Relaxed structures from a DFT study of the reaction H2O(g) → OH* + H* (dissociative adsorption) at facing atoms of two dimer rows (bare Si and bare Si) on clean Si(001)-2×1

They can include metastable forms, forms that only their symmetry keeps from distorting, and reference structures, such as a clean host or a free molecule. Many lattices were held, and may come from another functional. Learned potentials proposed many of the starting structures, and made any amorphous part.

A slab (34 H, 1 O and 112 Si atoms), relaxed in r2SCAN+rVV10 with the first 64 atoms held:
147
Lattice="15.3748 0 0 0 15.3748 0 0 0 25" pbc="T T F"
H 1.922 0.789 6
H 5.766 0.789 6
H 9.609 0.789 6
H 13.453 0.789 6
H 1.922 3.055 6
H 5.766 3.055 6
H 9.609 3.055 6
H 13.453 3.055 6
H 1.922 4.633 6
H 5.766 4.633 6
H 9.609 4.633 6
H 13.453 4.633 6
H 1.922 6.899 6
H 5.766 6.899 6
H 9.609 6.899 6
H 13.453 6.899 6
H 1.922 8.476 6
H 5.766 8.476 6
H 9.609 8.476 6
H 13.453 8.476 6
H 1.922 10.742 6
H 5.766 10.742 6
H 9.609 10.742 6
H 13.453 10.742 6
H 1.922 12.32 6
H 5.766 12.32 6
H 9.609 12.32 6
H 13.453 12.32 6
H 1.922 14.586 6
H 5.766 14.586 6
H 9.609 14.586 6
H 13.453 14.586 6
Si 1.922 1.922 6.968
Si 5.766 1.922 6.968
Si 9.609 1.922 6.968
Si 13.453 1.922 6.968
Si 1.922 5.766 6.968
Si 5.766 5.766 6.968
Si 9.609 5.766 6.968
Si 13.453 5.766 6.968
Si 1.922 9.609 6.968
Si 5.766 9.609 6.968
Si 9.609 9.609 6.968
Si 13.453 9.609 6.968
Si 1.922 13.453 6.968
Si 5.766 13.453 6.968
Si 9.609 13.453 6.968
Si 13.453 13.453 6.968
Si 0 1.922 8.327
Si 3.844 1.922 8.327
Si 7.687 1.922 8.327
Si 11.531 1.922 8.327
Si 0 5.766 8.327
Si 3.844 5.766 8.327
Si 7.687 5.766 8.327
Si 11.531 5.766 8.327
Si 0 9.609 8.327
Si 3.844 9.609 8.327
Si 7.687 9.609 8.327
Si 11.531 9.609 8.327
Si 0 13.453 8.327
Si 3.844 13.453 8.327
Si 7.687 13.453 8.327
Si 11.531 13.453 8.327
Si 3.858 0 9.677
Si 7.617 0 9.679
Si 11.551 0 9.688
Si 15.318 0.001 9.68
Si 3.892 3.842 9.676
Si 7.664 3.848 9.69
Si 11.598 3.846 9.687
Si 15.368 3.84 9.681
Si 3.847 7.688 9.682
Si 7.613 7.688 9.678
Si 11.562 7.688 9.681
Si 15.32 7.688 9.677
Si 3.892 11.532 9.677
Si 7.664 11.527 9.691
Si 11.599 11.528 9.688
Si 15.37 11.533 9.682
Si 1.898 0.001 10.936
Si 9.572 -0.001 10.933
Si 9.641 3.846 10.949
Si 1.886 7.689 10.949
Si 9.582 7.687 10.913
Si 1.949 3.855 10.951
Si 1.95 11.518 10.956
Si 9.642 11.528 10.951
Si 5.732 0.001 11.134
Si 13.432 -0.001 11.141
Si 5.776 3.842 11.128
Si 13.493 3.836 11.133
Si 5.727 7.688 11.132
Si 13.438 7.688 11.136
Si 5.776 11.533 11.129
Si 13.494 11.537 11.135
Si 1.927 1.921 12.257
Si 9.605 1.919 12.272
Si 1.93 5.77 12.272
Si 9.607 5.792 12.265
Si 1.934 9.604 12.283
Si 9.609 9.581 12.268
Si 1.926 13.457 12.256
Si 9.605 13.455 12.273
Si 5.744 1.923 12.539
Si 5.687 5.759 12.527
Si 13.507 5.757 12.531
Si 5.69 9.616 12.53
Si 13.511 9.616 12.537
Si 5.744 13.454 12.537
Si 13.478 1.919 12.551
Si 13.48 13.454 12.551
Si 7.727 5.79 13.737
Si 7.729 9.585 13.739
Si 0.131 1.819 13.802
Si 7.769 1.802 13.792
Si 3.731 2.036 13.805
Si 11.438 2.012 13.79
Si 11.476 5.646 13.766
Si 3.686 5.743 13.807
Si 0.13 5.895 13.819
Si 0.134 9.474 13.832
Si 3.694 9.642 13.82
Si 11.479 9.732 13.77
Si 3.73 13.345 13.801
Si 11.44 13.367 13.791
Si 0.133 13.549 13.803
Si 7.769 13.572 13.793
Si 2.864 0.002 14.536
Si 10.525 0.002 14.539
Si 8.677 3.811 14.521
Si 1.007 3.862 14.519
Si 1.015 11.509 14.526
Si 8.677 11.564 14.524
Si 10.749 7.689 14.552
Si 3.087 7.696 15.016
Si 8.398 7.687 14.957
Si 10.901 3.843 15.22
Si 3.226 3.874 15.221
Si 3.233 11.514 15.227
Si 10.903 11.536 15.221
Si 8.294 0 15.261
Si 0.65 7.679 15.299
Si 0.642 15.373 15.251
H 8.043 7.685 16.401
O 3.863 7.766 16.487
H 3.544 7.16 17.162

A slab (34 H, 1 O and 112 Si atoms), relaxed in r2SCAN+rVV10 with the first 64 atoms held:
147
Lattice="15.3748 0 0 0 15.3748 0 0 0 25" pbc="T T F"
H 1.922 0.789 6
H 5.766 0.789 6
H 9.609 0.789 6
H 13.453 0.789 6
H 1.922 3.055 6
H 5.766 3.055 6
H 9.609 3.055 6
H 13.453 3.055 6
H 1.922 4.633 6
H 5.766 4.633 6
H 9.609 4.633 6
H 13.453 4.633 6
H 1.922 6.899 6
H 5.766 6.899 6
H 9.609 6.899 6
H 13.453 6.899 6
H 1.922 8.476 6
H 5.766 8.476 6
H 9.609 8.476 6
H 13.453 8.476 6
H 1.922 10.742 6
H 5.766 10.742 6
H 9.609 10.742 6
H 13.453 10.742 6
H 1.922 12.32 6
H 5.766 12.32 6
H 9.609 12.32 6
H 13.453 12.32 6
H 1.922 14.586 6
H 5.766 14.586 6
H 9.609 14.586 6
H 13.453 14.586 6
Si 1.922 1.922 6.968
Si 5.766 1.922 6.968
Si 9.609 1.922 6.968
Si 13.453 1.922 6.968
Si 1.922 5.766 6.968
Si 5.766 5.766 6.968
Si 9.609 5.766 6.968
Si 13.453 5.766 6.968
Si 1.922 9.609 6.968
Si 5.766 9.609 6.968
Si 9.609 9.609 6.968
Si 13.453 9.609 6.968
Si 1.922 13.453 6.968
Si 5.766 13.453 6.968
Si 9.609 13.453 6.968
Si 13.453 13.453 6.968
Si 0 1.922 8.327
Si 3.844 1.922 8.327
Si 7.687 1.922 8.327
Si 11.531 1.922 8.327
Si 0 5.766 8.327
Si 3.844 5.766 8.327
Si 7.687 5.766 8.327
Si 11.531 5.766 8.327
Si 0 9.609 8.327
Si 3.844 9.609 8.327
Si 7.687 9.609 8.327
Si 11.531 9.609 8.327
Si 0 13.453 8.327
Si 3.844 13.453 8.327
Si 7.687 13.453 8.327
Si 11.531 13.453 8.327
Si 3.86 0.001 9.684
Si 7.623 0.001 9.682
Si 11.551 0 9.684
Si 15.317 0.001 9.685
Si 3.901 3.843 9.679
Si 7.67 3.842 9.681
Si 11.594 3.844 9.682
Si 15.349 3.84 9.679
Si 3.856 7.688 9.681
Si 7.622 7.689 9.676
Si 11.55 7.688 9.682
Si 15.307 7.69 9.678
Si 3.904 11.53 9.683
Si 7.671 11.531 9.686
Si 11.6 11.53 9.684
Si 15.363 11.53 9.688
Si 1.897 0.003 10.948
Si 9.579 0 10.936
Si 1.94 3.837 10.927
Si 9.639 3.844 10.937
Si 1.885 7.696 10.932
Si 9.577 7.688 10.929
Si 9.644 11.531 10.939
Si 1.954 11.523 10.95
Si 5.736 0.002 11.141
Si 13.428 -0.001 11.142
Si 5.792 3.839 11.129
Si 13.478 3.847 11.143
Si 5.737 7.693 11.129
Si 13.424 7.689 11.141
Si 5.792 11.533 11.139
Si 13.486 11.524 11.148
Si 1.898 5.76 12.225
Si 1.931 1.929 12.274
Si 9.613 1.922 12.261
Si 9.606 5.77 12.258
Si 1.931 9.604 12.279
Si 9.614 9.605 12.259
Si 1.927 13.453 12.267
Si 9.614 13.454 12.265
Si 5.764 1.925 12.549
Si 13.458 1.922 12.549
Si 5.759 5.765 12.521
Si 5.759 9.611 12.545
Si 5.765 13.455 12.547
Si 13.461 13.45 12.55
Si 13.456 5.771 12.551
Si 13.469 9.6 12.562
Si 3.7 5.687 13.703
Si 0.112 1.821 13.806
Si 7.795 1.815 13.793
Si 3.746 2.046 13.819
Si 11.428 2.027 13.798
Si 11.418 5.67 13.799
Si 0.114 5.887 13.795
Si 7.78 5.87 13.781
Si 0.124 9.476 13.825
Si 7.791 9.505 13.783
Si 3.731 9.693 13.799
Si 11.425 9.704 13.803
Si 11.432 13.349 13.8
Si 3.741 13.352 13.802
Si 0.116 13.544 13.8
Si 7.794 13.559 13.796
Si 2.86 0.009 14.544
Si 10.545 -0.001 14.537
Si 8.677 3.845 14.518
Si 0.987 3.86 14.522
Si 1.001 11.511 14.535
Si 8.683 11.531 14.523
Si 10.524 7.688 14.559
Si 2.981 7.672 14.736
Si 10.897 3.847 15.245
Si 3.221 3.904 15.223
Si 3.224 11.526 15.243
Si 10.903 11.529 15.248
Si 0.634 15.37 15.244
Si 8.316 0 15.251
Si 0.651 7.667 15.299
Si 8.273 7.686 15.251
H 4.835 7.68 16.414
O 3.884 7.477 16.471
H 3.812 6.542 16.75

A slab (34 H, 1 O and 112 Si atoms), relaxed in r2SCAN+rVV10 with the first 64 atoms held:
147
Lattice="15.3748 0 0 0 15.3748 0 0 0 25" pbc="T T F"
H 1.922 0.789 6
H 5.766 0.789 6
H 9.609 0.789 6
H 13.453 0.789 6
H 1.922 3.055 6
H 5.766 3.055 6
H 9.609 3.055 6
H 13.453 3.055 6
H 1.922 4.633 6
H 5.766 4.633 6
H 9.609 4.633 6
H 13.453 4.633 6
H 1.922 6.899 6
H 5.766 6.899 6
H 9.609 6.899 6
H 13.453 6.899 6
H 1.922 8.476 6
H 5.766 8.476 6
H 9.609 8.476 6
H 13.453 8.476 6
H 1.922 10.742 6
H 5.766 10.742 6
H 9.609 10.742 6
H 13.453 10.742 6
H 1.922 12.32 6
H 5.766 12.32 6
H 9.609 12.32 6
H 13.453 12.32 6
H 1.922 14.586 6
H 5.766 14.586 6
H 9.609 14.586 6
H 13.453 14.586 6
Si 1.922 1.922 6.968
Si 5.766 1.922 6.968
Si 9.609 1.922 6.968
Si 13.453 1.922 6.968
Si 1.922 5.766 6.968
Si 5.766 5.766 6.968
Si 9.609 5.766 6.968
Si 13.453 5.766 6.968
Si 1.922 9.609 6.968
Si 5.766 9.609 6.968
Si 9.609 9.609 6.968
Si 13.453 9.609 6.968
Si 1.922 13.453 6.968
Si 5.766 13.453 6.968
Si 9.609 13.453 6.968
Si 13.453 13.453 6.968
Si 0 1.922 8.327
Si 3.844 1.922 8.327
Si 7.687 1.922 8.327
Si 11.531 1.922 8.327
Si 0 5.766 8.327
Si 3.844 5.766 8.327
Si 7.687 5.766 8.327
Si 11.531 5.766 8.327
Si 0 9.609 8.327
Si 3.844 9.609 8.327
Si 7.687 9.609 8.327
Si 11.531 9.609 8.327
Si 0 13.453 8.327
Si 3.844 13.453 8.327
Si 7.687 13.453 8.327
Si 11.531 13.453 8.327
Si 3.862 0.001 9.686
Si 7.623 0.001 9.683
Si 11.55 0 9.684
Si 15.317 0.002 9.686
Si 3.903 3.843 9.679
Si 7.671 3.842 9.68
Si 11.593 3.843 9.68
Si 15.349 3.838 9.675
Si 3.858 7.688 9.683
Si 7.623 7.69 9.678
Si 11.546 7.688 9.683
Si 15.308 7.691 9.678
Si 3.907 11.53 9.685
Si 7.67 11.53 9.687
Si 11.598 11.531 9.681
Si 15.366 11.53 9.688
Si 9.58 -0.001 10.936
Si 1.939 3.835 10.923
Si 9.639 3.845 10.936
Si 1.886 7.696 10.934
Si 9.576 7.689 10.936
Si 9.643 11.532 10.938
Si 1.898 0.003 10.95
Si 1.958 11.521 10.953
Si 5.737 0 11.144
Si 13.428 0 11.141
Si 5.794 3.84 11.131
Si 13.479 3.844 11.136
Si 5.739 7.695 11.134
Si 13.423 7.69 11.137
Si 5.792 11.528 11.146
Si 13.485 11.53 11.139
Si 1.896 5.756 12.221
Si 1.933 1.932 12.276
Si 9.616 1.922 12.26
Si 9.607 5.767 12.261
Si 1.94 9.602 12.284
Si 9.614 9.61 12.264
Si 1.929 13.452 12.269
Si 9.615 13.453 12.264
Si 13.458 1.924 12.548
Si 5.768 5.765 12.524
Si 13.452 5.766 12.539
Si 13.461 9.61 12.548
Si 13.459 13.453 12.548
Si 5.769 1.926 12.552
Si 5.76 9.607 12.559
Si 5.767 13.452 12.553
Si 3.703 5.68 13.693
Si 0.111 1.825 13.805
Si 7.801 1.817 13.794
Si 3.75 2.044 13.821
Si 11.429 2.03 13.798
Si 11.426 5.663 13.792
Si 0.103 5.882 13.787
Si 7.787 5.872 13.793
Si 0.112 9.497 13.803
Si 7.796 9.505 13.795
Si 3.733 9.683 13.822
Si 11.431 9.716 13.798
Si 3.741 13.35 13.808
Si 11.431 13.348 13.8
Si 0.113 13.553 13.799
Si 7.799 13.558 13.799
Si 2.857 0.008 14.544
Si 10.548 0.001 14.535
Si 8.686 3.847 14.523
Si 0.985 3.862 14.525
Si 10.545 7.689 14.535
Si 0.995 11.522 14.532
Si 8.688 11.53 14.53
Si 2.965 7.652 14.731
Si 0.632 0.001 15.247
Si 3.221 3.904 15.222
Si 8.316 7.687 15.249
Si 3.214 11.525 15.249
Si 8.32 0.001 15.252
Si 10.909 3.849 15.251
Si 0.635 7.684 15.255
Si 10.911 11.531 15.256
O 3.669 7.29 16.516
H 3.796 6.314 16.571
H 2.977 7.516 17.164

A slab (34 H, 1 O and 112 Si atoms), relaxed in r2SCAN+rVV10 with the first 64 atoms held:
147
Lattice="15.3748 0 0 0 15.3748 0 0 0 25" pbc="T T F"
H 1.922 0.789 6
H 5.766 0.789 6
H 9.609 0.789 6
H 13.453 0.789 6
H 1.922 3.055 6
H 5.766 3.055 6
H 9.609 3.055 6
H 13.453 3.055 6
H 1.922 4.633 6
H 5.766 4.633 6
H 9.609 4.633 6
H 13.453 4.633 6
H 1.922 6.899 6
H 5.766 6.899 6
H 9.609 6.899 6
H 13.453 6.899 6
H 1.922 8.476 6
H 5.766 8.476 6
H 9.609 8.476 6
H 13.453 8.476 6
H 1.922 10.742 6
H 5.766 10.742 6
H 9.609 10.742 6
H 13.453 10.742 6
H 1.922 12.32 6
H 5.766 12.32 6
H 9.609 12.32 6
H 13.453 12.32 6
H 1.922 14.586 6
H 5.766 14.586 6
H 9.609 14.586 6
H 13.453 14.586 6
Si 1.922 1.922 6.968
Si 5.766 1.922 6.968
Si 9.609 1.922 6.968
Si 13.453 1.922 6.968
Si 1.922 5.766 6.968
Si 5.766 5.766 6.968
Si 9.609 5.766 6.968
Si 13.453 5.766 6.968
Si 1.922 9.609 6.968
Si 5.766 9.609 6.968
Si 9.609 9.609 6.968
Si 13.453 9.609 6.968
Si 1.922 13.453 6.968
Si 5.766 13.453 6.968
Si 9.609 13.453 6.968
Si 13.453 13.453 6.968
Si 0 1.922 8.327
Si 3.844 1.922 8.327
Si 7.687 1.922 8.327
Si 11.531 1.922 8.327
Si 0 5.766 8.327
Si 3.844 5.766 8.327
Si 7.687 5.766 8.327
Si 11.531 5.766 8.327
Si 0 9.609 8.327
Si 3.844 9.609 8.327
Si 7.687 9.609 8.327
Si 11.531 9.609 8.327
Si 0 13.453 8.327
Si 3.844 13.453 8.327
Si 7.687 13.453 8.327
Si 11.531 13.453 8.327
Si 3.863 0 9.687
Si 7.625 0 9.681
Si 11.547 0 9.683
Si 15.313 0 9.68
Si 3.902 3.841 9.677
Si 7.672 3.841 9.682
Si 11.589 3.844 9.685
Si 15.35 3.844 9.685
Si 3.86 7.688 9.683
Si 7.637 7.688 9.678
Si 11.561 7.687 9.679
Si 15.312 7.687 9.68
Si 3.903 11.533 9.678
Si 7.672 11.534 9.683
Si 11.587 11.53 9.688
Si 15.351 11.531 9.685
Si 1.892 0 10.939
Si 1.948 3.844 10.934
Si 9.632 3.843 10.949
Si 1.891 7.689 10.938
Si 9.594 7.688 10.932
Si 1.949 11.531 10.934
Si 9.578 15.373 10.939
Si 9.631 11.529 10.954
Si 13.427 0 11.135
Si 5.79 3.831 11.127
Si 13.475 3.853 11.146
Si 5.747 7.689 11.126
Si 13.435 7.687 11.142
Si 5.791 11.541 11.13
Si 13.475 11.522 11.146
Si 5.742 15.373 11.145
Si 1.924 1.925 12.262
Si 9.613 1.916 12.268
Si 1.918 5.765 12.261
Si 9.674 5.773 12.257
Si 1.921 9.612 12.263
Si 9.666 9.599 12.264
Si 1.924 13.451 12.263
Si 9.611 13.457 12.272
Si 13.457 1.922 12.541
Si 5.747 5.758 12.518
Si 5.75 9.615 12.525
Si 13.458 13.454 12.54
Si 5.771 1.921 12.556
Si 13.437 5.771 12.559
Si 13.438 9.604 12.558
Si 5.772 13.452 12.558
Si 7.795 5.768 13.73
Si 7.792 9.602 13.747
Si 0.107 1.819 13.796
Si 7.801 1.796 13.812
Si 3.737 2.028 13.8
Si 11.436 2.016 13.797
Si 3.735 5.655 13.792
Si 11.415 5.797 13.823
Si 0.1 5.873 13.795
Si 0.102 9.5 13.794
Si 11.416 9.583 13.818
Si 3.736 9.724 13.796
Si 3.738 13.348 13.801
Si 11.438 13.36 13.797
Si 0.106 13.554 13.795
Si 7.801 13.571 13.816
Si 2.844 0 14.529
Si 10.552 -0.001 14.545
Si 0.987 3.848 14.534
Si 8.755 3.793 14.515
Si 2.857 7.69 14.52
Si 0.987 11.525 14.534
Si 8.748 11.574 14.533
Si 8.71 7.684 14.734
Si 0.62 -0.001 15.25
Si 10.957 3.882 15.181
Si 0.638 7.687 15.249
Si 11.007 7.693 15.204
Si 10.957 11.494 15.176
Si 8.326 -0.001 15.276
Si 3.216 3.844 15.258
Si 3.215 11.534 15.26
O 8.071 7.613 16.602
H 7.569 6.807 16.807
H 8.92 7.573 17.094

A slab (34 H, 1 O and 112 Si atoms), relaxed in r2SCAN+rVV10 with the first 64 atoms held:
147
Lattice="15.3748 0 0 0 15.3748 0 0 0 25" pbc="T T F"
H 1.922 0.789 6
H 5.766 0.789 6
H 9.609 0.789 6
H 13.453 0.789 6
H 1.922 3.055 6
H 5.766 3.055 6
H 9.609 3.055 6
H 13.453 3.055 6
H 1.922 4.633 6
H 5.766 4.633 6
H 9.609 4.633 6
H 13.453 4.633 6
H 1.922 6.899 6
H 5.766 6.899 6
H 9.609 6.899 6
H 13.453 6.899 6
H 1.922 8.476 6
H 5.766 8.476 6
H 9.609 8.476 6
H 13.453 8.476 6
H 1.922 10.742 6
H 5.766 10.742 6
H 9.609 10.742 6
H 13.453 10.742 6
H 1.922 12.32 6
H 5.766 12.32 6
H 9.609 12.32 6
H 13.453 12.32 6
H 1.922 14.586 6
H 5.766 14.586 6
H 9.609 14.586 6
H 13.453 14.586 6
Si 1.922 1.922 6.968
Si 5.766 1.922 6.968
Si 9.609 1.922 6.968
Si 13.453 1.922 6.968
Si 1.922 5.766 6.968
Si 5.766 5.766 6.968
Si 9.609 5.766 6.968
Si 13.453 5.766 6.968
Si 1.922 9.609 6.968
Si 5.766 9.609 6.968
Si 9.609 9.609 6.968
Si 13.453 9.609 6.968
Si 1.922 13.453 6.968
Si 5.766 13.453 6.968
Si 9.609 13.453 6.968
Si 13.453 13.453 6.968
Si 0 1.922 8.327
Si 3.844 1.922 8.327
Si 7.687 1.922 8.327
Si 11.531 1.922 8.327
Si 0 5.766 8.327
Si 3.844 5.766 8.327
Si 7.687 5.766 8.327
Si 11.531 5.766 8.327
Si 0 9.609 8.327
Si 3.844 9.609 8.327
Si 7.687 9.609 8.327
Si 11.531 9.609 8.327
Si 0 13.453 8.327
Si 3.844 13.453 8.327
Si 7.687 13.453 8.327
Si 11.531 13.453 8.327
Si 3.879 0.001 9.695
Si 7.65 0.001 9.692
Si 11.57 0.001 9.676
Si 15.328 0 9.674
Si 3.89 3.843 9.67
Si 7.648 3.843 9.672
Si 11.572 3.84 9.687
Si 15.34 3.843 9.691
Si 3.88 7.689 9.691
Si 7.653 7.688 9.69
Si 11.577 7.689 9.67
Si 15.33 7.688 9.672
Si 3.89 11.531 9.673
Si 7.648 11.53 9.675
Si 11.564 11.531 9.694
Si 15.336 11.531 9.693
Si 1.902 0 10.939
Si 9.62 0.001 10.945
Si 1.942 3.843 10.936
Si 9.602 3.837 10.93
Si 1.904 7.688 10.936
Si 9.629 7.694 10.933
Si 1.939 11.532 10.935
Si 9.593 11.524 10.948
Si 5.768 3.841 11.119
Si 13.452 7.688 11.122
Si 5.768 11.531 11.125
Si 13.449 15.373 11.124
Si 5.766 0.001 11.159
Si 13.454 3.843 11.152
Si 5.765 7.692 11.151
Si 13.449 11.528 11.157
Si 9.622 5.761 12.231
Si 1.921 1.923 12.264
Si 9.604 1.925 12.272
Si 1.924 5.766 12.26
Si 1.918 9.61 12.261
Si 9.6 9.605 12.275
Si 1.919 13.452 12.264
Si 9.604 13.453 12.266
Si 13.45 1.908 12.547
Si 5.771 5.752 12.533
Si 13.448 5.777 12.54
Si 5.766 13.44 12.549
Si 13.446 13.464 12.548
Si 5.766 1.938 12.551
Si 5.772 9.624 12.551
Si 13.439 9.593 12.551
Si 7.827 5.681 13.73
Si 0.104 1.808 13.799
Si 11.423 1.81 13.803
Si 3.737 2.035 13.798
Si 7.788 2.045 13.813
Si 3.745 5.655 13.79
Si 0.103 5.873 13.789
Si 11.419 5.886 13.785
Si 0.099 9.498 13.793
Si 11.413 9.48 13.812
Si 3.739 9.727 13.792
Si 7.805 9.703 13.8
Si 3.736 13.342 13.796
Si 7.791 13.342 13.804
Si 0.101 13.563 13.798
Si 11.417 13.557 13.798
Si 2.861 0.001 14.528
Si 8.665 0.005 14.536
Si 0.978 3.842 14.528
Si 10.556 3.854 14.512
Si 2.863 7.69 14.515
Si 0.976 11.529 14.53
Si 10.543 11.518 14.527
Si 8.565 7.681 14.727
Si 8.332 3.887 15.227
Si 0.643 7.684 15.242
Si 3.205 3.847 15.253
Si 10.89 7.67 15.28
Si 3.203 11.532 15.257
Si 8.326 11.526 15.25
Si 0.64 15.373 15.255
Si 10.887 15.371 15.253
H 6.826 7.382 16.508
O 7.784 7.537 16.532
H 8.182 6.773 16.987

A slab (36 H, 1 O and 112 Si atoms), relaxed in r2SCAN+rVV10 with the first 64 atoms held:
149
Lattice="15.3748 0 0 0 15.3748 0 0 0 25" pbc="T T F"
H 1.922 0.789 6
H 5.766 0.789 6
H 9.609 0.789 6
H 13.453 0.789 6
H 1.922 3.055 6
H 5.766 3.055 6
H 9.609 3.055 6
H 13.453 3.055 6
H 1.922 4.633 6
H 5.766 4.633 6
H 9.609 4.633 6
H 13.453 4.633 6
H 1.922 6.899 6
H 5.766 6.899 6
H 9.609 6.899 6
H 13.453 6.899 6
H 1.922 8.476 6
H 5.766 8.476 6
H 9.609 8.476 6
H 13.453 8.476 6
H 1.922 10.742 6
H 5.766 10.742 6
H 9.609 10.742 6
H 13.453 10.742 6
H 1.922 12.32 6
H 5.766 12.32 6
H 9.609 12.32 6
H 13.453 12.32 6
H 1.922 14.586 6
H 5.766 14.586 6
H 9.609 14.586 6
H 13.453 14.586 6
Si 1.922 1.922 6.968
Si 5.766 1.922 6.968
Si 9.609 1.922 6.968
Si 13.453 1.922 6.968
Si 1.922 5.766 6.968
Si 5.766 5.766 6.968
Si 9.609 5.766 6.968
Si 13.453 5.766 6.968
Si 1.922 9.609 6.968
Si 5.766 9.609 6.968
Si 9.609 9.609 6.968
Si 13.453 9.609 6.968
Si 1.922 13.453 6.968
Si 5.766 13.453 6.968
Si 9.609 13.453 6.968
Si 13.453 13.453 6.968
Si 0 1.922 8.327
Si 3.844 1.922 8.327
Si 7.687 1.922 8.327
Si 11.531 1.922 8.327
Si 0 5.766 8.327
Si 3.844 5.766 8.327
Si 7.687 5.766 8.327
Si 11.531 5.766 8.327
Si 0 9.609 8.327
Si 3.844 9.609 8.327
Si 7.687 9.609 8.327
Si 11.531 9.609 8.327
Si 0 13.453 8.327
Si 3.844 13.453 8.327
Si 7.687 13.453 8.327
Si 11.531 13.453 8.327
Si 3.859 0 9.687
Si 7.623 0 9.681
Si 11.546 0 9.687
Si 15.312 0.001 9.682
Si 3.898 3.843 9.683
Si 7.671 3.841 9.683
Si 11.584 3.842 9.683
Si 15.356 3.842 9.685
Si 3.872 7.688 9.677
Si 7.632 7.688 9.675
Si 11.558 7.687 9.676
Si 15.316 7.688 9.675
Si 3.899 11.532 9.685
Si 7.671 11.533 9.684
Si 11.585 11.532 9.684
Si 15.359 11.532 9.687
Si 1.889 0.002 10.943
Si 9.575 -0.001 10.941
Si 1.944 3.849 10.95
Si 1.902 7.691 10.919
Si 9.59 7.687 10.922
Si 9.631 3.847 10.951
Si 1.947 11.525 10.955
Si 9.632 11.527 10.952
Si 5.74 -0.001 11.143
Si 13.427 -0.001 11.142
Si 5.792 3.836 11.129
Si 13.474 3.837 11.132
Si 5.751 7.688 11.131
Si 13.435 7.687 11.132
Si 5.791 11.536 11.132
Si 13.476 11.536 11.134
Si 1.949 5.783 12.249
Si 1.927 1.924 12.274
Si 9.611 1.918 12.271
Si 9.643 5.778 12.253
Si 1.955 9.592 12.26
Si 9.643 9.596 12.253
Si 1.924 13.456 12.274
Si 9.611 13.456 12.273
Si 5.755 5.757 12.525
Si 13.434 5.758 12.53
Si 5.754 9.616 12.532
Si 13.437 9.615 12.534
Si 5.773 1.921 12.551
Si 13.457 1.919 12.551
Si 5.773 13.452 12.551
Si 13.458 13.453 12.552
Si 0.102 5.808 13.744
Si 7.796 5.803 13.746
Si 7.798 9.57 13.747
Si 0.109 1.805 13.812
Si 7.798 1.804 13.812
Si 3.748 2.023 13.806
Si 11.43 2.016 13.803
Si 3.729 5.716 13.772
Si 11.412 5.713 13.789
Si 0.105 9.567 13.751
Si 3.733 9.663 13.793
Si 11.413 9.66 13.788
Si 3.746 13.353 13.804
Si 11.432 13.356 13.805
Si 0.109 13.567 13.813
Si 7.796 13.569 13.814
Si 2.863 0 14.549
Si 1.033 3.817 14.525
Si 8.725 3.813 14.528
Si 1.04 11.558 14.53
Si 8.724 11.56 14.53
Si 10.538 15.373 14.547
Si 0.795 7.684 14.989
Si 3.22 7.688 14.972
Si 8.477 7.686 14.995
Si 10.879 7.686 14.968
Si 3.248 3.87 15.215
Si 10.936 3.86 15.217
Si 3.251 11.514 15.225
Si 10.936 11.512 15.217
Si 0.636 -0.001 15.27
Si 8.311 -0.001 15.275
H 0.233 7.678 16.372
H 7.91 7.686 16.373
H 11.382 7.687 16.373
O 3.875 7.761 16.492
H 3.801 6.972 17.039
